## α-Al$_{2}$O$_{3}$ (0001) (hydroxylated, bridging OH: 15.3 nm⁻²), Al atom (in C2H6AlO3; bonded to O and C, and to 3 O of the surface) of the adsorbed product of the step O-AlMe2* + O3 → O-AlMe(OOOMe)* (earlier: AlMe3 monomer binds at O-H and loses Me as CH4), θ = 0.73 nm⁻²
r2SCAN ΔSCF on r2SCAN+rVV10 geometries results
remark: not checked against measurements; the product may have lower forms
Al 2p3/2 binding energy shift relative to Al bonded to 3 C in gas-phase trimethylaluminum: -1.90 eV
initial-state part of the Al 2p3/2 shift (relative to Al bonded to 3 C in gaseous AlMe3): -0.93 eV
final-state (screening) part of the Al 2p3/2 shift (relative to Al bonded to 3 C in gaseous AlMe3): -0.97 eV